Calculated properties

binary-encounter-Bethe (BEB) theory on Hartree-Fock orbitals with an ωB97M-V threshold predicts that gaseous AlH3(thf) (name: trihydrido(tetrahydrofuran)aluminium) (remark: not checked against measurements) has a maximum total electron ionization cross section σ_max of 15.1 Å² and an energy of the electron-impact ionisation cross-section maximum of 72 eV.

binary-encounter-Bethe (BEB) theory on Hartree-Fock orbitals with an ωB97M-V threshold gives gaseous Au(OH) (name: hydroxogold) (remark: not checked against measurements; Hartree-Fock's electronic state may differ from DFT's) a maximum total electron ionization cross section σ_max of 7.96 Å² and an energy of the electron-impact ionisation cross-section maximum of 84 eV.

binary-encounter-Bethe (BEB) theory on Hartree-Fock orbitals with an ωB97M-V threshold gives gaseous Ru(CNMe) (name: (methyl isocyanide)ruthenium) (remark: not checked against measurements; Hartree-Fock's electronic state may differ from DFT's) a maximum total electron ionization cross section σ_max of 14.4 Å² and an energy of the electron-impact ionisation cross-section maximum of 70 eV.

binary-encounter-Bethe (BEB) theory on Hartree-Fock orbitals with an ωB97M-V threshold predicts that gaseous Ta(OH)3 (name: trihydroxotantalum) (remark: not checked against measurements; Hartree-Fock's electronic state may differ from DFT's) has a maximum total electron ionization cross section σ_max of 10.6 Å² and an energy of the electron-impact ionisation cross-section maximum of 78 eV.

binary-encounter-Bethe (BEB) theory on Hartree-Fock orbitals with an ωB97M-V threshold gives gaseous SiEt(NMe2) (name: (dimethylamido)(ethyl)silicon) (remark: not checked against measurements) a maximum total electron ionization cross section σ_max of 16.8 Å² and an energy of the electron-impact ionisation cross-section maximum of 70 eV.

binary-encounter-Bethe (BEB) theory on Hartree-Fock orbitals with an ωB97M-V threshold gives gaseous MoCp(allyl) (name: (allyl)(cyclopentadienyl)molybdenum) (remark: not checked against measurements; Hartree-Fock's electronic state may differ from DFT's; a ground state's spin is unsure) a maximum total electron ionization cross section σ_max of 24.1 Å² and an energy of the electron-impact ionisation cross-section maximum of 72 eV.

binary-encounter-Bethe (BEB) theory on Hartree-Fock orbitals with an ωB97M-V threshold gives gaseous BMe (name: methylboron) (remark: not checked against measurements) a maximum total electron ionization cross section σ_max of 5.25 Å² and an energy of the electron-impact ionisation cross-section maximum of 66 eV.

binary-encounter-Bethe (BEB) theory on Hartree-Fock orbitals with an ωB97M-V threshold predicts that gaseous SnMe3(dmp) (name: (3-dimethylaminopropyl)trimethyltin) (remark: not checked against measurements) has a maximum total electron ionization cross section σ_max of 28.4 Å² and an energy of the electron-impact ionisation cross-section maximum of 72 eV.

binary-encounter-Bethe (BEB) theory on Hartree-Fock orbitals with an ωB97M-V threshold predicts that gaseous Cu(OH)(Me-amd) (name: (N,N'-dimethylacetamidinato)(hydroxo)copper) (remark: not checked against measurements; Hartree-Fock's electronic state may differ from DFT's) has a maximum total electron ionization cross section σ_max of 17.7 Å² and an energy of the electron-impact ionisation cross-section maximum of 86 eV.

binary-encounter-Bethe (BEB) theory on Hartree-Fock orbitals with an ωB97M-V threshold gives gaseous F2 (name: fluorine) a maximum total electron ionization cross section σ_max of 2.42 Å².

binary-encounter-Bethe (BEB) theory on Hartree-Fock orbitals with an ωB97M-V threshold predicts that gaseous SH(OMe) (name: hydrido(methoxo)sulfur) (remark: not checked against measurements) has a maximum total electron ionization cross section σ_max of 7.96 Å² and an energy of the electron-impact ionisation cross-section maximum of 76 eV.

binary-encounter-Bethe (BEB) theory on Hartree-Fock orbitals with an ωB97M-V threshold gives gaseous Co(CO)(NO)(PH3) (name: carbonyl(nitrosyl)(phosphine)cobalt) (remark: not checked against measurements; its ionization threshold is unsure; Hartree-Fock's electronic state may differ from DFT's; spin-contaminated) a maximum total electron ionization cross section σ_max of 11.9 Å² and an energy of the electron-impact ionisation cross-section maximum of 93 eV.

binary-encounter-Bethe (BEB) theory on Hartree-Fock orbitals with an ωB97M-V threshold gives gaseous Cr(CO)4 (name: tetracarbonylchromium) (remark: not checked against measurements; Hartree-Fock's electronic state may differ from DFT's) a maximum total electron ionization cross section σ_max of 14.0 Å² and an energy of the electron-impact ionisation cross-section maximum of 98 eV.

binary-encounter-Bethe (BEB) theory on Hartree-Fock orbitals with an ωB97M-V threshold gives gaseous SnCl3(NH2) (name: amidotrichlorotin) (remark: not checked against measurements) a maximum total electron ionization cross section σ_max of 14.4 Å² and an energy of the electron-impact ionisation cross-section maximum of 72 eV.

binary-encounter-Bethe (BEB) theory on Hartree-Fock orbitals with an ωB97M-V threshold gives gaseous Ge(OMe)2 (name: dimethoxogermanium) (remark: not checked against measurements) a maximum total electron ionization cross section σ_max of 11.6 Å² and an energy of the electron-impact ionisation cross-section maximum of 80 eV.

binary-encounter-Bethe (BEB) theory on Hartree-Fock orbitals with an ωB97M-V threshold predicts that gaseous IrCp2 (name: bis(cyclopentadienyl)iridium) (remark: not checked against measurements; Hartree-Fock's electronic state may differ from DFT's) has a maximum total electron ionization cross section σ_max of 28.9 Å² and an energy of the electron-impact ionisation cross-section maximum of 72 eV.

binary-encounter-Bethe (BEB) theory on Hartree-Fock orbitals with an ωB97M-V threshold predicts that gaseous WF6 (name: tungsten hexafluoride) (remark: not checked against measurements; Hartree-Fock's electronic state may differ from DFT's) has a maximum total electron ionization cross section σ_max of 8.70 Å² and an energy of the electron-impact ionisation cross-section maximum of 130 eV.

binary-encounter-Bethe (BEB) theory on Hartree-Fock orbitals with an ωB97M-V threshold gives gaseous In(O2CH) (name: (formato)indium) (remark: not checked against measurements) a maximum total electron ionization cross section σ_max of 8.38 Å² and an energy of the electron-impact ionisation cross-section maximum of 89 eV.

binary-encounter-Bethe (BEB) theory on Hartree-Fock orbitals with an ωB97M-V threshold predicts that gaseous BMe(OMe)2 (name: dimethoxy(methyl)borane) (remark: not checked against measurements) has a maximum total electron ionization cross section σ_max of 12.8 Å² and an energy of the electron-impact ionisation cross-section maximum of 84 eV.

binary-encounter-Bethe (BEB) theory on Hartree-Fock orbitals with an ωB97M-V threshold predicts that gaseous RuCl(CO)4 (name: tetracarbonylchlororuthenium) (remark: not checked against measurements; Hartree-Fock's electronic state may differ from DFT's) has a maximum total electron ionization cross section σ_max of 17.4 Å² and an energy of the electron-impact ionisation cross-section maximum of 90 eV.

binary-encounter-Bethe (BEB) theory on Hartree-Fock orbitals with an ωB97M-V threshold predicts that gaseous Ta(NH2)3 (name: triamidotantalum) (remark: not checked against measurements; Hartree-Fock's electronic state may differ from DFT's) has a maximum total electron ionization cross section σ_max of 13.9 Å² and an energy of the electron-impact ionisation cross-section maximum of 68 eV.

binary-encounter-Bethe (BEB) theory on Hartree-Fock orbitals with an ωB97M-V threshold predicts that gaseous Al(OH)3 (name: trihydroxoaluminium) (remark: not checked against measurements) has a maximum total electron ionization cross section σ_max of 7.74 Å² and an energy of the electron-impact ionisation cross-section maximum of 90 eV.

binary-encounter-Bethe (BEB) theory on Hartree-Fock orbitals with an ωB97M-V threshold gives gaseous AlBr3(NCMe) (name: (acetonitrile)tribromoaluminium) (remark: not checked against measurements) a maximum total electron ionization cross section σ_max of 20.5 Å² and an energy of the electron-impact ionisation cross-section maximum of 64 eV.

binary-encounter-Bethe (BEB) theory on Hartree-Fock orbitals with an ωB97M-V threshold predicts that gaseous HfI3 (name: hafnium triiodide) (remark: not checked against measurements; Hartree-Fock's electronic state may differ from DFT's) has a maximum total electron ionization cross section σ_max of 19.5 Å² and an energy of the electron-impact ionisation cross-section maximum of 55 eV.